Calculated properties

Within DFT (r2SCAN), AlAs (F-43m) (in tension along [111], other stresses relaxed) is found to have a shortest Al–As bond length at peak stress among bonds present in the unstrained crystal of 2.47 angstrom and a largest separation of initially neighbouring aluminum and arsenic atoms at the highest stress reached of 2.88 angstrom.